Zn2HfPbO6 [R3] by DFT-HSE06 => calculated band-gap energy 2.56 eV